DFT results

According to r2SCAN, Ga$_{12}$Te$_{5}$SeS$_{4}$ (P2/m) (remark: doubtful: it includes the strain energy of another functional's geometry) has an energy of mixing from Ga6Se3S2 and Ga6Te3S2 in the R-3m structure of 7.274 meV/atom.